Computed values

At the DFT (r2SCAN) level, PbSr2TeO6 in No. 12 shows a crystal density of 6.59 g/cc, a formation energy with respect to competing phases of 39 meV atom⁻¹ and an energy of cohesion of 4.66 eV/atom.
At the DFT-PBE level, Mn2FeO4Br in P4/nmm shows a crystal density of 3.75 g/cc, a formation energy with respect to competing phases of 101 meV atom⁻¹ and an energy of cohesion of 4.62 eV/atom.